Computed values

r²SCAN+rVV10 on rescaled rev-vdW-DF2 geometries predicts that outward N diffusion at Cu(100) (adsorbate density 5.1 N nm⁻² (3/cell), subsurface-to-surface path of the weakest-bound atom between its lowest-energy sites, initial depth up to 2.15 Å, remaining adsorbates on the surface) (remark: not checked against measurements) has an overall barrier height excluding zero-point energy of 0.51 eV.

HISS predicts that a Ga dangling bond (backed by three As) with Si in place of the Ga near the interface of Al2O3 on In0.5Ga0.5As(110) (distance into In0.5Ga0.5As from interface 1: 1.1 Å (upper (110) face of In0.5Ga0.5As, Al2O3 overlayer)) (remark: one site in one model; the same calculation in HSE06 missed its lab check) has a defect transition level (+2/+1) above E_V of In0.5Ga0.5As of 0.02 eV and a defect transition level (+1/0) above E_V of In0.5Ga0.5As of 0.46 eV.

PBEsol on r²SCAN geometries gives an extra tungsten atom in CH2-bridged organosilicate glass (SiCOH) with a CH2 bridge fraction of 0.25 (charge state +2, E_F at midgap, averaged over the lowest-energy site of each cell) (remark: not checked against measurements; the glass is a bond-switching model) a solution energy relative to bulk W of 8.05 eV and a solution energy referenced to the isolated W atom of -1.10 eV.

r²SCAN+rVV10 predicts that an N atom (bonded to 2 C and Sn, and to Hf of the surface; one of 2 alike) of intact adsorbed Sn(NMe2)4 on hydroxylated (-111) face of monoclinic-phase HfO2 bearing 2.3 terminal and 2.3 bridging OH groups per square nanometer (areal coverage of 0.76 per square nanometer) (remark: at best metastable, as a reacted form is lower) has a minimum bond distance r_min(N–C) of 1.47 angstrom, a d_max(N–C) of 1.48 angstrom, a N-Sn bond distance of 2.15 angstrom, a N–Hf bond length to the surface of 2.48 angstrom and a vertical position with respect to the top non-H surface atom prior to adsorption of 0.7 angstrom.

DFT (r2SCAN) gives an extra Ni atom in amorphous Ta2O5 (charge 0, mean over cells) (remark: a learned potential made the glass) a QTAIM charge of Ni at the start of migration of 0.42 e, a M_tot at the migration IS of 0.0 μB, a nearest-neighbor distance of Ni in the initial state of migration of 1.85 angstrom and a glass strain energy at the initial minimum of the migration path of 1.16 eV.

DFT (r2SCAN) predicts that a Si dangling bond (backed by two Si and one O) with added Cl near the interface of SiO2 on Si0.75Ge0.25(001) strained to Si (0.8 Å into the Si0.75Ge0.25 from interface 2) (remark: one site in one model; the site was built around H, so may be tight; a lower structure may be missing; not checked against measurements) has a defect passivation energy with a reservoir of Cl2 molecules and a mid-gap Fermi level in Si0.75Ge0.25 (negative for an exothermic reaction) of -1.58 eV and a passivation energy ΔE_pass with HCl as precursor and 1/2 H2 as by-product (negative = exothermic), E_F at midgap of Si0.75Ge0.25 of -0.61 eV.

DFT (PBEsol) gives Sb_5 cluster on the clean TaC(100) surface (unreacted on the surface) (remark: the same calculation in r2SCAN+rVV10 missed its lab check) a total energy difference, heaped or upright configuration minus flat-lying configuration of 0.17 eV.

r²SCAN on HSE06 geometries gives Ni on the B site (Ni(B)) in c-BN (charge -1, spin 1, about Cs symmetry, nucleus: Ni with 4 N at 1.81 to 1.82 Å, part of the defect and with the most spin) a site spin magnetisation (Voronoi-cell integration) of 1.430 electrons.

DFT (r2SCAN) gives an O atom (bonded to 3 In; 3.71 Å from the defect) at an O vacancy (charge 0; the missing O was bonded to 2 In, 1 Ga and 1 Zn; nearest metals Zn at 1.5 Å, Ga at 1.7 Å, In at 2.2 Å, In at 2.7 Å and In at 3.2 Å) in amorphous oxide with a metal composition of In:Ga:Zn = 3:2:1 (remark: such values missed their lab check; a learned potential made the glass) a ¹⁷O QCC (C_Q) of 5.10 MHz and a quadrupolar asymmetry parameter η_Q of 0.45.

r²SCAN on HSE06 geometries gives the In-F pair (In(Ga)–F(i)) in wurtzite GaN (P6_3mc) (charge 0, spin 1/2, about C1 symmetry, nucleus: In with 4 N at 2.12 to 2.14 Å, part of the defect, 3.44 Å from the atom with the most spin) (remark: this charge is never the stable one; the isotropic part lacks core polarization) an indium-115 isotropic HFC constant of -0.71 MHz and a b(¹¹⁵In) (A∥ = a + 2b) of 0.32 MHz.

PBEsol on HSE06 geometries gives Nb on the Zr site (Nb(Zr)) in monoclinic ZrO2 (P2_1/c) (charge 0, spin 1/2, about C1 symmetry, nucleus: Zr with 7 O at 2.05 to 2.28 Å, 3.43 Å from the atom with the most spin) (remark: hardly checked against measurements for such a metal; the isotropic part is numerically unsure by about 3 MHz; the isotropic part lacks core polarization) an isotropic component of the ⁹¹Zr hyperfine tensor of -13.5 MHz.

r²SCAN+rVV10 predicts that the ligand transfer F* + AlCl2(CH3) → Cl* + AlFCl(CH3), which hands Cl to a top In atom (originally bonded to 6 F) on InF3 (01-12) surface (1.17 nm² supercell) (remark: the path is probably at a poor site) has an equilibrium length of the newly formed Cl-In bond in the optimized product structure of 2.55 angstrom.